Computed values

## AlTeBr3Cl4 (space group R3)
r2SCAN+D4 results
net magnetization: 0.00 μB per atom

## K2PtS2 (space group Immm)
r2SCAN+rVV10 results
static εr: 8.1

## Be3CuMo2 (space group R-3m)
r²SCAN results
atomic volume: 10.9 Å3/atom

## Ir2SnTe4 (space group Fd-3m)
r2SCAN+rVV10 results
net magnetization: 0.00 μB per atom

## HfTe3 (space group Cmcm)
r2SCAN, from the optical spectrum results
free-carrier plasma energy: 5.11 eV

## HfCu2Tl2Te4 (space group C222)
r2SCAN+rVV10 results
heat of formation: -0.45 eV atom⁻¹

## Li2IrPt (space group P-6m2)
r2SCAN, from the Fermi surface results
mean plasma energy ħω_p: 6.93 eV

## KOCN (space group Pbcm)
r²SCAN results
calculated smallest direct gap: 5.38 eV

## LaThPd2Si6 (space group P4mm)
r²SCAN results
net magnetization: 0.00 μB per atom

## Ti2CaSrO6 (space group Pmc2_1)
G₀W₀@r2SCAN (with r2SCAN's spin-orbit coupling added) results
calculated lowest direct G₀W₀ quasiparticle gap including SOC: 4.21 eV
calculated ΔEg (direct minus fundamental, SOC-corrected G0W0): 0.04 eV

## PdNiLiGe (space group Pnma)
r²SCAN results
mass per unit volume: 8.17 g/cm3
energy above the lowest-energy combination of other phases: 47 meV atom⁻¹
cohesive energy (E_coh): 3.98 eV atom⁻¹
electronic density of states at the Fermi level N(EF): 0.49 per eV per atom

## TaPbS2 (space group P-6m2)
rev-vdW-DF2 results
mass per unit volume: 8.61 g/cm3
energy above the lowest-energy combination of other phases: -22 meV atom⁻¹
electronic density of states at the Fermi level N(EF): 0.34 per eV per atom

## MoNb6Ge3B8 (space group P3m1)
r²SCAN results
calculated band-gap energy: 0.00 eV

## β-Mg3As2 (space group P-3m1)
r²SCAN results
heat of formation: -0.76 eV atom⁻¹
measured: Mg3As2 (phase not stated): formation enthalpy = -371.5 kJ/mol (298 K)

## barium monoferrite (Fe2BaS4)
r2SCAN+rVV10 results
electron effective mass for density of states calculations: 7.55 m_0
m*e along the lightest axis: 2.66 m_0
electron effective mass in the heaviest direction: 3.20 m_0
vertical energy gap from the conduction band edge to the next band up: 0.22 eV
m*_DOS,h: 6.90 m_0
hole effective mass in the lightest direction: 0.78 m_0

## LiAlCl4 (space group I-4)
GW (G₀W₀@r2SCAN) results
calculated band-gap energy: 9.13 eV

## In2Sn (space group I4/mmm)
r²SCAN results
net magnetization: 0.00 μB per atom

## Sr3Li3H7F2 (space group P4/mmm)
r²SCAN results
highest Γ-point phonon frequency without LO–TO splitting: 1204 cm⁻¹
frequency of the most intense IR-active mode: 626 cm⁻¹
relative contribution of the strongest band to the total infrared intensity: 46 %
integrated molar absorption coefficient of the strongest IR line: 9773 km/mol per formula unit
summed intensity of all IR-active modes per unit volume: 127.68 km/mol per Å³

## TiHgK2O4 (space group Amm2)
HSE06 results
calculated smallest direct gap: 3.03 eV

## RbBe2BO3F2 (space group R32)
r²SCAN results
high-frequency dielectric constant: 2.20

## IrNiFe2 (space group I4/mmm)
r²SCAN results
heat of formation: -0.11 eV atom⁻¹

## NaBiSn2Te4 (space group C2/m)
r2SCAN+rVV10 results
remark: without LO-TO splitting
highest-frequency Γ mode without LO–TO splitting: 149 cm⁻¹

## CuGe2P2 (space group I4_1/amd), compare: mixture
PBEsol results
V0 (PBEsol): 19.17 Å3/atom
E_form at the PBEsol level: -0.045 eV atom⁻¹

## CoGe (space group P6/mmm)
r²SCAN results
heat of formation: -0.06 eV atom⁻¹

## IrAlSi (space group F-43m)
PBEsol results
mass per unit volume: 8.67 g/cm3
electronic density of states at the Fermi level N(EF): 0.54 per eV per atom

## Bi2Te3 (space group R-3m)
PBE results
static εr: 70.0
measured: static permittivity = 75 (along c)

## GdRuH3 (space group Pm-3m), element: H
a learned potential, harmonic, on a structure that the potential relaxed and DFT didn't results
minimum optical mode frequency at Γ from a machine-learning force field (MLFF, imaginary modes negative): 118 cm⁻¹
maximum phonon frequency at Γ from a machine-learned interatomic potential (no NAC): 1329 cm⁻¹
minimum phonon frequency over cell-doubling q-points with a machine-learned interatomic potential (negative values denote imaginary frequencies): 56 cm⁻¹
most negative phonon frequency (MLIP, 0 if no imaginary modes): 0 cm⁻¹
maximum phonon frequency (machine-learning potential): 1512 cm⁻¹
first moment of the normalised phonon DOS from a machine-learned potential: 586 cm⁻¹

## Al2ZnTi (space group P4/mmm)
r²SCAN results
atomic volume: 15.0 Å3/atom

## PtSr (space group P6_3/mmc)
r²SCAN results
mass per unit volume: 8.52 g/cm3
electronic density of states at the Fermi level N(EF): 0.34 per eV per atom

## BaAs (space group Fm-3m)
r2SCAN+rVV10 results
remark: the magnetic order is undecided
net magnetization: 0.45 μB per atom

## AgHg2AsBr2 (space group I-42d)
r²SCAN results
electron effective mass for density of states calculations: 0.15 m_0
m*e along the lightest axis: 0.15 m_0
electron effective mass in the heaviest direction: 0.18 m_0
vertical energy gap from the conduction band edge to the next band up: 3.08 eV
m*_DOS,h: 1.16 m_0
hole effective mass in the lightest direction: 1.09 m_0

## Na2H2O (space group P2_1/m)
r2SCAN+rVV10 results
atomic volume: 11.5 Å3/atom